alpha-cristobalite SiO$_{2}$ (101) surface carrying 4.9 × 10¹⁴ single silanols/cm², band of the antisymmetric deformation of CH3 bonded to N (4 modes per cell) at the reacting site after the step O-H* + SiMe2(NMe2)2 → O-SiMe2(NMe2)* + HNMe2, cell covering 1.6 square nanometres by r2SCAN+rVV10 (remark: such values missed their lab check in r2SCAN+rVV10; the product may have lower forms) -> ν̃_harm of the band's lowest-wavenumber component 1480 cm-1, ω$_{harm}$ (highest mode of the band) 1509 cm-1
Si(001)-2×1 surface without adsorbates, band of the Si-H stretch of SiH2 bonded to C and Si (2 modes per cell) at the reacting site after the step SiH3CH3(g) → SiH2CH3* + H* (at the two atoms of one dimer (bare Si and bare Si)), cell covering 2.4 square nanometres by r2SCAN+rVV10 (remark: the product may have lower forms) -> ν̃_harm of the band's lowest-wavenumber component 2166 cm-1, ω$_{harm}$ (highest mode of the band) 2193 cm-1, harmonic wavenumber for polarization perpendicular to the surface 2193 cm-1, harmonic IR band position for light polarized parallel to the surface 2174 cm-1